DFT results

r²SCAN predicts that BaZn5 (P6/mmm) has a bulk resistivity at room temperature of 25.6 micro-ohm cm. PBEsol predicts that CaAgGa2Ge (I4mm) has a bulk resistivity at room temperature of 18.4 micro-ohm cm.